First-principles data

WCl5 adsorbed on bare W(110) (coverage 0.88 per nm², intact) was studied in vdW-DF2 (remark: at best metastable, as a reacted form is lower in r2SCAN+rVV10), where its nearest adsorbate W–surface W bond distance equals 2.68 Å.